Relaxed structures from a DFT study of an Al vacancy near the interface of pseudomorphic Al0.25Ga0.75N on GaN(0001)

They can include metastable forms and reference structures, such as a clean host or a free molecule. Learned potentials proposed many of the starting structures, and made any amorphous part.

A periodic cell (Al39Ga280N320, charge +1), relaxed in HSE06:
639
Lattice="12.7344 11.0283 0 -12.7344 11.0283 0 0 0 25.7721" pbc="T T T"
N -0.001 1.841 0.713
N -4.778 4.594 0.712
N -1.59 4.594 0.713
N 1.589 4.594 0.713
N 4.776 4.593 0.716
N -6.368 7.352 0.668
N -3.185 7.354 0.713
N -0.001 7.352 0.669
N 3.182 7.355 0.716
N 6.366 7.353 0.662
N -11.142 10.108 0.713
N -7.962 10.108 0.713
N -4.775 10.108 0.713
N -1.595 10.108 0.713
N 1.592 10.109 0.714
N 4.772 10.109 0.716
N 7.961 10.109 0.716
N 11.14 10.109 0.714
N -9.552 12.866 0.669
N -6.368 12.868 0.714
N -3.185 12.866 0.669
N -0.001 12.869 0.713
N 3.182 12.867 0.669
N 6.366 12.869 0.714
N 9.55 12.867 0.669
N -4.778 15.622 0.716
N -1.591 15.623 0.714
N 1.588 15.623 0.713
N 4.776 15.622 0.713
N -3.184 18.383 0.716
N -0.001 18.381 0.669
N 3.183 18.383 0.713
Ga -3.185 3.672 1.339
Ga 3.181 3.669 1.341
Ga -4.782 6.436 1.338
Ga -1.589 6.436 1.339
Ga 1.584 6.435 1.341
Ga 4.78 6.436 1.339
Ga -6.368 9.184 1.338
Ga -0.002 9.185 1.339
Ga 6.366 9.185 1.34
Ga -11.139 11.95 1.339
Ga -7.965 11.949 1.339
Ga -4.771 11.949 1.339
Ga -1.597 11.949 1.339
Ga 1.595 11.951 1.34
Ga 4.769 11.953 1.341
Ga 7.963 11.953 1.341
Ga 11.137 11.951 1.34
Ga -3.183 14.697 1.341
Ga 3.183 14.7 1.339
Ga -4.782 17.465 1.34
Ga -1.586 17.464 1.341
Ga 1.587 17.464 1.339
Ga 4.779 17.465 1.338
Ga 0 20.213 1.34
Ga -0.002 3.676 1.352
Ga -9.551 9.19 1.351
Ga -3.185 9.19 1.351
Ga 3.181 9.192 1.355
Ga 9.552 9.192 1.355
Ga -6.368 14.702 1.355
Ga 0 14.704 1.352
Ga 6.366 14.706 1.352
N -3.185 3.674 3.294
N -0.001 3.676 3.302
N 3.183 3.674 3.295
N -4.778 6.434 3.294
N -1.591 6.434 3.294
N 1.589 6.434 3.295
N 4.777 6.435 3.293
N -9.552 9.19 3.302
N -6.368 9.188 3.294
N -3.185 9.19 3.302
N -0.001 9.188 3.295
N 3.182 9.19 3.303
N 6.366 9.188 3.293
N 9.55 9.191 3.303
N -11.142 11.948 3.294
N -7.962 11.948 3.295
N -4.775 11.948 3.295
N -1.595 11.948 3.294
N 1.593 11.949 3.295
N 4.773 11.949 3.295
N 7.96 11.949 3.295
N 11.14 11.949 3.295
N -6.368 14.704 3.303
N -3.185 14.702 3.295
N -0.001 14.705 3.302
N 3.182 14.703 3.294
N 6.366 14.705 3.302
N -4.779 17.463 3.293
N -1.591 17.463 3.295
N 1.589 17.463 3.294
N 4.776 17.463 3.294
N -0.001 20.217 3.295
Ga -0.001 1.837 3.932
Ga -4.776 4.596 3.932
Ga -1.594 4.596 3.932
Ga 1.591 4.596 3.933
Ga 4.773 4.596 3.933
Ga -6.368 7.352 3.935
Ga -3.185 7.351 3.932
Ga -0.002 7.352 3.935
Ga 3.182 7.351 3.933
Ga 6.366 7.352 3.936
Ga -11.144 10.11 3.932
Ga -7.959 10.109 3.932
Ga -4.778 10.109 3.932
Ga -1.593 10.11 3.932
Ga 1.589 10.11 3.933
Ga 4.775 10.11 3.933
Ga 7.957 10.11 3.933
Ga 11.143 10.11 3.933
Ga -9.552 12.866 3.936
Ga -6.368 12.864 3.933
Ga -3.185 12.866 3.936
Ga -0.001 12.865 3.932
Ga 3.182 12.867 3.936
Ga 6.366 12.866 3.933
Ga 9.55 12.867 3.936
Ga -4.775 15.624 3.933
Ga -1.593 15.624 3.933
Ga 1.592 15.624 3.932
Ga 4.773 15.624 3.932
Ga -3.184 18.379 3.933
Ga 0 18.381 3.936
Ga 3.183 18.379 3.932
N -0.001 1.838 5.888
N -4.776 4.596 5.888
N -1.593 4.595 5.888
N 1.591 4.595 5.888
N 4.774 4.596 5.888
N -6.368 7.352 5.889
N -3.185 7.352 5.888
N -0.001 7.352 5.889
N 3.183 7.352 5.888
N 6.366 7.352 5.89
N -11.144 10.11 5.888
N -7.96 10.109 5.888
N -4.777 10.109 5.888
N -1.593 10.11 5.888
N 1.59 10.11 5.888
N 4.775 10.109 5.888
N 7.957 10.109 5.888
N 11.142 10.11 5.888
N -9.552 12.866 5.889
N -6.368 12.866 5.888
N -3.185 12.866 5.889
N -0.001 12.866 5.888
N 3.182 12.867 5.889
N 6.366 12.866 5.888
N 9.55 12.867 5.889
N -4.776 15.624 5.888
N -1.593 15.624 5.888
N 1.591 15.624 5.888
N 4.774 15.624 5.888
N -3.185 18.38 5.888
N -0.001 18.38 5.889
N 3.182 18.38 5.888
Ga -3.185 3.677 6.524
Ga -0.002 3.676 6.523
Ga 3.182 3.676 6.523
Ga -4.776 6.433 6.524
Ga -1.594 6.433 6.524
Ga 1.59 6.433 6.523
Ga 4.774 6.433 6.524
Ga -9.552 9.19 6.524
Ga -6.368 9.19 6.524
Ga -3.185 9.19 6.523
Ga -0.002 9.191 6.523
Ga 3.182 9.191 6.523
Ga 6.366 9.191 6.524
Ga 9.55 9.191 6.524
Ga -11.144 11.947 6.524
Ga -7.96 11.946 6.523
Ga -4.777 11.946 6.523
Ga -1.593 11.947 6.524
Ga 1.59 11.948 6.523
Ga 4.774 11.948 6.523
Ga 7.958 11.948 6.524
Ga 11.142 11.948 6.523
Ga -6.368 14.704 6.523
Ga -3.185 14.704 6.523
Ga -0.001 14.704 6.523
Ga 3.183 14.705 6.524
Ga 6.366 14.705 6.523
Ga -4.776 17.461 6.524
Ga -1.593 17.461 6.524
Ga 1.591 17.461 6.524
Ga 4.774 17.461 6.524
Ga -0.001 20.219 6.523
N -3.185 3.677 8.479
N -0.002 3.676 8.481
N 3.182 3.676 8.479
N -4.777 6.433 8.479
N -1.594 6.433 8.479
N 1.591 6.433 8.479
N 4.774 6.433 8.48
N -9.552 9.19 8.481
N -6.369 9.19 8.479
N -3.185 9.19 8.481
N -0.002 9.191 8.479
N 3.182 9.19 8.482
N 6.366 9.19 8.48
N 9.549 9.19 8.482
N -11.144 11.947 8.479
N -7.96 11.947 8.479
N -4.777 11.947 8.479
N -1.593 11.947 8.479
N 1.59 11.948 8.479
N 4.774 11.947 8.479
N 7.958 11.947 8.479
N 11.142 11.948 8.479
N -6.368 14.704 8.482
N -3.185 14.704 8.479
N -0.001 14.704 8.481
N 3.182 14.705 8.479
N 6.366 14.705 8.481
N -4.777 17.462 8.48
N -1.593 17.462 8.479
N 1.591 17.461 8.479
N 4.774 17.461 8.479
N -0.001 20.219 8.479
Ga -0.001 1.837 9.114
Ga -4.776 4.596 9.115
Ga -1.594 4.596 9.115
Ga 1.591 4.595 9.113
Ga 4.772 4.595 9.114
Ga -6.368 7.352 9.113
Ga -3.185 7.351 9.115
Ga -0.002 7.353 9.111
Ga 3.182 7.351 9.113
Ga 6.366 7.352 9.112
Ga -11.144 10.11 9.114
Ga -7.959 10.109 9.115
Ga -4.778 10.109 9.115
Ga -1.593 10.11 9.114
Ga 1.588 10.111 9.113
Ga 4.775 10.111 9.114
Ga 7.957 10.111 9.114
Ga 11.144 10.111 9.113
Ga -9.552 12.865 9.111
Ga -6.368 12.863 9.113
Ga -3.185 12.865 9.111
Ga -0.002 12.865 9.114
Ga 3.182 12.867 9.111
Ga 6.366 12.866 9.113
Ga 9.55 12.867 9.111
Ga -4.775 15.624 9.114
Ga -1.593 15.624 9.113
Ga 1.592 15.624 9.115
Ga 4.773 15.625 9.115
Ga -3.184 18.379 9.114
Ga 0 18.381 9.111
Ga 3.183 18.379 9.115
N -0.001 1.836 11.072
N -4.774 4.597 11.073
N -1.595 4.597 11.072
N 1.592 4.596 11.071
N 4.771 4.596 11.073
N -3.185 7.349 11.072
N 3.182 7.349 11.073
N -6.369 7.352 11.067
N -0.002 7.353 11.066
N 6.366 7.352 11.07
N -11.146 10.11 11.072
N -7.958 10.11 11.072
N -4.779 10.11 11.072
N -1.591 10.11 11.072
N 1.586 10.112 11.071
N 4.777 10.112 11.073
N 7.955 10.112 11.073
N 11.145 10.112 11.071
N -9.552 12.865 11.066
N -6.368 12.861 11.071
N -3.185 12.865 11.066
N -0.002 12.864 11.072
N 3.181 12.867 11.067
N 6.366 12.865 11.071
N 9.55 12.867 11.067
N -4.774 15.625 11.073
N -1.595 15.624 11.071
N 1.593 15.625 11.072
N 4.772 15.625 11.073
N -3.185 18.377 11.073
N 0 18.381 11.067
N 3.183 18.378 11.072
Ga -3.185 3.675 11.708
Ga -0.002 3.676 11.696
Ga 3.18 3.672 11.704
Ga -4.779 6.434 11.709
Ga -1.592 6.434 11.708
Ga 1.585 6.433 11.704
Ga 4.775 6.434 11.705
Ga -9.552 9.19 11.697
Ga -6.369 9.187 11.709
Ga -3.185 9.19 11.697
Ga -0.003 9.188 11.707
Ga 3.179 9.192 11.69
Ga 6.366 9.19 11.706
Ga 9.552 9.192 11.691
Ga -11.142 11.948 11.708
Ga -7.962 11.947 11.707
Ga -4.775 11.947 11.707
Ga -1.595 11.948 11.708
Ga 1.592 11.949 11.707
Ga 11.14 11.949 11.707
Ga 4.772 11.952 11.704
Ga 7.96 11.952 11.705
Ga -6.369 14.701 11.69
Ga -3.183 14.7 11.704
Ga 0 14.704 11.697
Ga 3.182 14.703 11.708
Ga 6.366 14.706 11.697
Ga -4.778 17.462 11.706
Ga -1.588 17.462 11.704
Ga 1.59 17.463 11.708
Ga 4.776 17.463 11.709
Ga 0 20.216 11.707
N -0.002 3.676 13.646
N -9.552 9.19 13.646
N -3.185 9.19 13.646
N 3.178 9.193 13.64
N 9.553 9.193 13.641
N -6.368 14.699 13.64
N -0.001 14.705 13.647
N 6.366 14.705 13.647
N -3.185 3.643 13.67
N 3.179 3.639 13.667
N 1.557 6.449 13.667
N 4.803 6.45 13.675
N -4.807 6.45 13.671
N -1.564 6.451 13.67
N -6.369 9.155 13.671
N -0.002 9.156 13.67
N 6.366 9.157 13.675
N -11.115 11.964 13.67
N -7.991 11.963 13.67
N -4.747 11.963 13.67
N -1.623 11.964 13.67
N 1.62 11.966 13.67
N 4.743 11.969 13.668
N 7.988 11.969 13.668
N 11.112 11.966 13.67
N -3.182 14.667 13.668
N 3.182 14.671 13.67
N -4.806 17.478 13.675
N -1.56 17.478 13.668
N 1.561 17.479 13.67
N 4.804 17.479 13.671
N -0.001 20.184 13.67
Ga 0 1.84 14.284
Ga -4.778 4.595 14.285
Ga -1.592 4.595 14.284
Ga 1.587 4.593 14.282
Ga 4.774 4.584 14.269
Al -6.369 7.352 14.272
Ga -3.186 7.354 14.285
Al -0.005 7.353 14.268
Ga 3.172 7.358 14.269
Al 6.366 7.352 14.257
Ga -11.141 10.108 14.284
Ga -7.962 10.106 14.285
Ga -4.776 10.106 14.285
Ga -1.596 10.108 14.284
Ga 1.587 10.111 14.282
Ga 4.764 10.115 14.27
Ga 7.967 10.115 14.27
Ga 11.144 10.111 14.282
Al -9.553 12.863 14.269
Ga -6.369 12.862 14.282
Al -3.184 12.863 14.269
Ga -0.002 12.869 14.284
Al 3.18 12.87 14.269
Ga 6.366 12.871 14.283
Al 9.552 12.869 14.269
Ga -4.777 15.612 14.27
Ga -1.59 15.622 14.282
Ga 1.589 15.624 14.284
Ga 4.775 15.624 14.285
Ga -3.176 18.386 14.27
Al 0.002 18.381 14.269
Ga 3.184 18.382 14.285
N 0 1.874 16.243
N -4.807 4.577 16.243
N -1.562 4.579 16.242
N 1.562 4.579 16.243
N 4.806 4.568 16.229
N -6.369 7.351 16.168
N -3.186 7.387 16.242
N -0.004 7.353 16.166
N 3.174 7.394 16.229
N 6.365 7.352 16.183
N -11.112 10.091 16.242
N -7.99 10.09 16.243
N -4.747 10.09 16.243
N -1.625 10.091 16.242
N 1.617 10.094 16.242
N 4.734 10.096 16.23
N 7.996 10.096 16.231
N 11.114 10.094 16.243
N -9.552 12.863 16.166
N -6.369 12.897 16.243
N -3.185 12.863 16.166
N -0.003 12.902 16.243
N 3.179 12.869 16.166
N 6.366 12.9 16.244
N 9.552 12.869 16.166
N -4.809 15.596 16.23
N -1.565 15.607 16.243
N 1.559 15.607 16.242
N 4.804 15.606 16.243
N -3.178 18.421 16.23
N 0.001 18.382 16.166
N 3.183 18.415 16.242
Ga -3.184 3.672 16.844
Al -0.002 3.676 16.84
Ga 3.179 3.661 16.837
Ga -4.785 6.437 16.845
Ga -1.59 6.438 16.844
Ga 1.576 6.438 16.837
Ga 4.77 6.431 16.783
Al -9.551 9.188 16.841
Ga -6.369 9.18 16.845
Al -3.186 9.188 16.841
Ga -0.005 9.182 16.843
Al 3.176 9.194 16.831
Ga 6.365 9.193 16.785
Al 9.555 9.194 16.832
Ga -11.137 11.949 16.843
Ga -7.968 11.946 16.843
Ga -4.769 11.946 16.843
Ga -1.6 11.949 16.843
Ga 1.595 11.955 16.843
Ga 4.763 11.958 16.838
Ga 7.968 11.958 16.838
Ga 11.137 11.955 16.843
Al -6.369 14.696 16.832
Ga -3.182 14.689 16.838
Al 0 14.705 16.84
Ga 3.181 14.7 16.844
Al 6.366 14.707 16.841
Ga -4.775 17.46 16.785
Ga -1.579 17.466 16.838
Ga 1.587 17.466 16.844
Ga 4.782 17.466 16.845
Ga 0.002 20.211 16.843
N -0.003 3.676 18.734
N 4.542 6.299 18.712
N -9.551 9.188 18.735
N -3.186 9.188 18.735
N 3.172 9.197 18.734
N 9.559 9.197 18.734
N 6.364 9.458 18.716
N -6.368 14.692 18.734
N 0 14.705 18.735
N 6.366 14.708 18.735
N -4.547 17.327 18.716
N -3.182 3.647 18.802
N 3.168 3.617 18.8
N 1.533 6.45 18.8
N -4.811 6.452 18.803
N -1.568 6.453 18.802
N -6.369 9.151 18.803
N -0.005 9.152 18.803
N -11.115 11.96 18.802
N -7.994 11.96 18.803
N -4.743 11.96 18.803
N -1.621 11.959 18.802
N 1.62 11.971 18.803
N 4.73 11.991 18.8
N 8.001 11.99 18.801
N 11.112 11.97 18.803
N -3.17 14.645 18.8
N 3.18 14.676 18.802
N -1.536 17.478 18.8
N 1.566 17.481 18.802
N 4.808 17.481 18.803
N 0.002 20.181 18.803
Ga 0.002 1.848 19.408
Ga 4.776 4.515 19.432
Ga -4.783 4.595 19.408
Ga -1.586 4.596 19.408
Ga 1.578 4.588 19.407
Al -6.368 7.351 19.407
Ga -3.191 7.359 19.409
Al -0.02 7.355 19.408
Ga 3.114 7.394 19.432
Ga -11.133 10.102 19.409
Ga -7.966 10.098 19.409
Ga -4.771 10.098 19.409
Ga -1.604 10.102 19.409
Ga 1.577 10.117 19.409
Ga 8.027 10.149 19.433
Ga 11.154 10.117 19.41
Ga 4.703 10.151 19.433
Al -9.558 12.848 19.408
Al -3.178 12.847 19.408
Ga -6.368 12.85 19.41
Ga -0.005 12.876 19.408
Al 3.17 12.884 19.408
Ga 6.366 12.884 19.408
Al 9.561 12.883 19.408
Ga -4.777 15.542 19.433
Ga -1.58 15.616 19.407
Ga 1.584 15.624 19.409
Ga 4.781 15.623 19.408
Ga -3.117 18.422 19.433
Al 0.018 18.383 19.408
Ga 3.188 18.388 19.409
N -6.368 7.352 21.297
N -0.006 7.354 21.297
N -9.552 12.861 21.297
N -3.184 12.86 21.297
N 3.178 12.871 21.297
N 9.554 12.871 21.297
N 0.004 18.382 21.297
N 0.001 1.876 21.366
N -4.808 4.577 21.367
N -1.559 4.579 21.367
N 1.559 4.577 21.366
N 4.805 4.564 21.372
N -3.187 7.389 21.367
N 3.171 7.395 21.372
N -11.111 10.089 21.367
N -7.992 10.089 21.367
N -4.745 10.089 21.367
N -1.626 10.089 21.367
N 1.621 10.092 21.367
N 4.732 10.1 21.373
N 8.001 10.1 21.373
N 11.111 10.092 21.367
N -6.368 12.902 21.367
N -0.003 12.904 21.367
N 6.366 12.905 21.366
N -4.807 15.592 21.373
N -1.561 15.605 21.366
N 1.557 15.607 21.367
N 4.806 15.605 21.367
N -3.172 18.423 21.373
N 3.184 18.418 21.367
N 6.369 7.354 21.566
Ga -3.183 3.674 21.974
Al -0.004 3.675 21.974
Ga 3.17 3.653 21.978
Ga -4.785 6.438 21.973
Ga -1.591 6.438 21.974
Ga 1.565 6.434 21.979
Ga 4.727 6.406 21.984
Al -9.551 9.189 21.974
Ga -6.368 9.179 21.973
Al -3.186 9.189 21.974
Ga -0.005 9.182 21.975
Al 3.174 9.196 21.988
Ga 6.367 9.248 21.987
Al 9.559 9.196 21.989
Ga -11.138 11.948 21.974
Ga -7.968 11.946 21.975
Ga -4.769 11.946 21.975
Ga -1.599 11.947 21.974
Ga 1.595 11.955 21.975
Ga 4.761 11.972 21.979
Ga 7.971 11.972 21.979
Ga 11.137 11.955 21.975
Al -6.368 14.694 21.988
Ga -3.172 14.681 21.979
Al 0.002 14.704 21.974
Ga 3.181 14.702 21.974
Al 6.366 14.709 21.973
Ga -4.727 17.433 21.987
Ga -1.566 17.462 21.979
Ga 1.589 17.467 21.974
Ga 4.783 17.467 21.973
Ga 0.003 20.211 21.975
N -3.184 3.638 23.928
N 3.181 3.635 23.93
N -0.001 3.677 23.866
N 4.8 6.448 23.935
N -4.811 6.453 23.928
N -1.559 6.454 23.929
N 1.554 6.453 23.93
N -9.552 9.19 23.866
N -6.368 9.15 23.928
N -3.185 9.19 23.866
N -0.001 9.151 23.929
N 3.182 9.191 23.873
N 6.366 9.162 23.936
N 9.551 9.191 23.873
N -11.11 11.967 23.929
N -7.994 11.967 23.929
N -4.742 11.967 23.929
N -1.627 11.966 23.929
N 1.625 11.968 23.929
N 4.739 11.97 23.93
N 7.993 11.97 23.93
N 11.108 11.968 23.929
N -6.368 14.703 23.873
N -3.183 14.663 23.93
N -0.001 14.705 23.866
N 3.182 14.666 23.928
N 6.366 14.705 23.866
N -4.801 17.476 23.937
N -1.556 17.481 23.93
N 1.557 17.482 23.929
N 4.809 17.481 23.928
N -0.001 20.179 23.929
Ga 0 1.844 24.534
Ga -4.781 4.594 24.533
Ga -1.589 4.594 24.534
Ga 1.584 4.591 24.536
Ga 4.777 4.584 24.542
Al -6.368 7.352 24.542
Ga -3.186 7.357 24.534
Al -0.005 7.353 24.544
Ga 3.174 7.36 24.543
Al 6.367 7.353 24.537
Ga -11.137 10.106 24.534
Ga -7.964 10.105 24.534
Ga -4.772 10.105 24.534
Ga -1.599 10.106 24.534
Ga 1.59 10.11 24.538
Ga 4.763 10.114 24.543
Ga 7.969 10.114 24.543
Ga 11.142 10.11 24.538
Al -9.552 12.863 24.544
Ga -6.368 12.866 24.538
Al -3.184 12.863 24.544
Ga -0.002 12.872 24.534
Al 3.18 12.87 24.544
Ga 6.366 12.876 24.536
Al 9.552 12.87 24.544
Ga -4.778 15.612 24.543
Ga -1.586 15.619 24.537
Ga 1.586 15.622 24.534
Ga 4.779 15.622 24.533
Ga -3.175 18.388 24.543
Al 0.003 18.381 24.545
Ga 3.184 18.386 24.534
